Simulation summary

Calculations on rhombohedral Cr₂Sb₂O₁₁ (#155) with HSE06+D3 yield a HSE06-calculated scattering efficiency S of the strongest Raman band above 50 cm⁻¹ of 218.2 10⁻⁹ per cm and steradian, a HSE06-calculated total Raman efficiency S_tot for shifts above 50 cm⁻¹ without LO lines of 1216.2 10⁻⁹ per cm and steradian, a strongest-peak-to-total Raman area ratio A_peak/A_total (HSE06) of 18 % and a frequency of the highest optical mode at Γ calculated with the HSE06 hybrid functional, neglecting LO–TO splitting of 1150 cm^-1.
Calculations on hexagonal Zn₄In₂O₇ (#194) with DFT-HSE06 yield a HSE06-calculated scattering efficiency S of the strongest Raman band above 50 cm⁻¹ of 60.1 10⁻⁹ per cm and steradian, a HSE06-calculated total Raman efficiency S_tot for shifts above 50 cm⁻¹ without LO lines of 137.8 10⁻⁹ per cm and steradian, a strongest-peak-to-total Raman area ratio A_peak/A_total (HSE06) of 44 % and a frequency of the highest optical mode at Γ calculated with the HSE06 hybrid functional, neglecting LO–TO splitting of 730 cm^-1.